Computed values

When a free-standing (001) film of 8 cation layers cut from monoclinic (P21/c) ZrO2 (with 2 H2O taken up on each face per 27 Å² cell) is calculated with r2SCAN+rVV10 (remark: not checked against measurements; sensitive to the arrangement of H), the magnitude of the vacuum potential step across the slab is 0.01 eV and the IP − IP_bare (each from the bulk valence band edge and averaged over both faces) is -1.20 eV. We ran HSE06 on r2SCAN+rVV10 geometries on a T-phase (P42/nmc) HfO2 (001) film with 6 layers of metal ions and vacuum on both sides (indexing cell 3.6 Å × 3.6 Å × 5.2 Å, H2O uptake of 1 per 25 Å² per side) (remark: not checked against measurements; the film left that phase as it relaxed, and what it became depends on the search; sensitive to the arrangement of H) and found that its magnitude of the vacuum potential step across the slab is 0.00 eV. We ran LDA on r2SCAN+rVV10 geometries on a T-phase (P42/nmc) Hf0.5Zr0.5O2 (001) film with 6 layers of metal ions and vacuum on both sides (indexed using lattice parameters 3.6, 3.6 and 5.2 Å, alternating planes of hafnium and zirconium, uptake of 1 HCl per 26 Å² cell on each face) (remark: not checked against measurements; the film left that phase as it relaxed, and what it became depends on the search; sensitive to the arrangement of H) and found that its magnitude of the vacuum potential step across the slab is 0.00 eV.